Calculated properties

HfMoN2 (P-3m1), +1.6% biaxial strain in the (10-10) plane, other dimensions held
functional: PBE
average nearest-neighbor distance: 2.252 Å
shortest bond length from Mo to its first coordination sphere: 2.238 Å
longest Mo bond length in the first coordination shell: 2.243 Å

Nb3VCN3 (Pmm2), +1% uniaxial strain along [010]
functional: PBE
unit cell dimension a: 3.079 Å
b: 4.418 Å
lattice parameter c: 6.194 Å
D_calc: 7.562 g cm⁻³
average nearest-neighbor distance: 2.143 Å
shortest bond length from Nb to its first coordination sphere: 2.147 Å